compound & symmetry & theory & G [GPa] & E [GPa] \\
\hline
LaCo2Ga5 & Immm & r²SCAN & 50 & 127 \\
Li8TaNb7O24 & R3 & r²SCAN & 70 & 176 \\
Ag3Au3In & P6_3/m & r²SCAN & 27 & 76.4 \\
HfZr2N4 & I-42d & r²SCAN & 113 & 285 \\
γ-Nb4N3 & - & r²SCAN & 156 & 398 \\
Hf2CoIn & Fm-3m & r²SCAN & 47 & 126 \\
P2Se5 & Fdd2 & r²SCAN+rVV10 & 6 & 16 \\
NaBaAs & P-62m & r²SCAN & 23 & 55 \\
Sm2RhGe2 & C2/m & r²SCAN & 49 & 126 \\
SrCoSi3 & I4mm & r²SCAN & 55.9 & 142 \\
Na4Sn3S8 & C2/c & r²SCAN+rVV10 & 13 & 35 \\
Rb2LiNbSe4 & Fddd & r²SCAN+rVV10 & 6 & 16 \\
Fe3Co4Ga & Im-3m & r²SCAN & 114 & 288 \\
Sc3IrC4 & C2/m & r²SCAN & 132 & 326 \\
Mg7SiN6 & Ibam & r²SCAN & 90 & 220 \\
MgTi3O6 & R-3 & r²SCAN+U & 90 & 225 \\
Fe2Co2Al7 & C2/m & r²SCAN & 90 & 222 \\
Ba3Ni7C2 & R-3m & r²SCAN & 32 & 85 \\
TiIrZn & P-3m1 & r²SCAN & 62 & 167 \\
TiTaAlC & P-3m1 & r²SCAN & 128 & 309 \\
Zr3SiO8 & I-42m & r²SCAN & 40 & 114 \\
Nd3Ni2Sn7 & Cmmm & r²SCAN & 42 & 106 \\
Cd2Zn2TeS3 & C2 & r²SCAN+rVV10 & 22 & 60 \\
yttrium oxytungstate & P4_2/mnm & r²SCAN & 73 & 191 \\